Computed values

Crystal, Theory, Remark, Mean d-band energy of surface-layer Rh relative to the Fermi energy [eV]
rhodium (111) surface with a quarter of its top-layer atoms replaced by magnesium, DFT (PBEsol), the added element's arrangement is assumed, -1.72